Simulation summary

Formula; Case; Functional; Remark; Thermodynamic charge-state transition energy (+1/0) measured from the valence band top of 4H-SiC [eV]; E_C − ε(+1/0) of 4H-SiC [eV]; (+1/0) charge transition level above the VBM of amorphous SiO2 [eV]; Conduction band minimum of amorphous SiO2 minus the (+1/0) charge transition level [eV]
interstitial H near the interface of SiO2 with the polar 4H-SiC faces, (0001) and (000-1); 4.1 Å into the amorphous SiO2 from interface 2, the C face, (000-1), of 4H-SiC against SiO2, bonded to 1 O at charge +1, bonded to 1 Si at charge -1; HSE06; "one site in one model; one charge is only metastable; this method missed its lab check"; 3.81; -0.68; 6.01; 1.46